{"formula": "GaSiS", "sg": "R-3m, No. 166", "xc": "r2SCAN+D4", "magnetic moment per atom [μB/atom]": 0.00}
{"formula": "MgHfBi", "sg": "P4/nmm", "xc": "r2SCAN", "magnetic moment per atom [μB/atom]": 0.00}
{"formula": "Pd3Cs4Se2Br6", "sg": "C2/m, No. 12", "xc": "r2SCAN+rVV10", "magnetic moment per atom [μB/atom]": 0.00}
{"formula": "GaBaNaH6", "sg": "F-43m, No. 216", "xc": "r2SCAN", "magnetic moment per atom [μB/atom]": 0.00}
{"formula": "BaHf2SnO6", "sg": "R3m", "xc": "r2SCAN+rVV10", "magnetic moment per atom [μB/atom]": 0.00}
{"formula": "Al2TlRbTe4", "sg": "I422, No. 97", "xc": "r2SCAN+rVV10", "magnetic moment per atom [μB/atom]": 0.00}
{"formula": "GaNiCaGe", "sg": "Cmcm, No. 63", "xc": "r2SCAN", "magnetic moment per atom [μB/atom]": 0.00}
{"formula": "Pt2Ca2Ge", "sg": "Immm, No. 71", "xc": "r2SCAN", "magnetic moment per atom [μB/atom]": 0.00}
{"formula": "CaBaO2", "sg": "R-3m, No. 166", "xc": "r2SCANh", "magnetic moment per atom [μB/atom]": 0.00}
{"formula": "MoVLiO6", "sg": "R3, No. 146", "xc": "r2SCAN+rVV10", "magnetic moment per atom [μB/atom]": 0.00}
{"formula": "Zr2BiCsO6", "sg": "P4/mmm, No. 123", "xc": "PBE", "magnetic moment per atom [μB/atom]": 0.00}
{"formula": "Hg3K2Se4", "sg": "Pbcn, No. 60", "xc": "r2SCAN+rVV10", "magnetic moment per atom [μB/atom]": 0.00}
{"formula": "Rh2MgLu", "sg": "Fm-3m, No. 225", "xc": "r2SCAN+rVV10", "magnetic moment per atom [μB/atom]": 0.00}
{"formula": "NbSe2Br2", "sg": "C2/m, No. 12", "xc": "r2SCAN+rVV10", "magnetic moment per atom [μB/atom]": 0.00}
{"formula": "MgThGe", "sg": "Pnma, No. 62", "xc": "r2SCAN", "magnetic moment per atom [μB/atom]": 0.00}
{"formula": "Bi2PbCa", "sg": "P4/mmm, No. 123", "xc": "r2SCAN+rVV10", "magnetic moment per atom [μB/atom]": 0.00}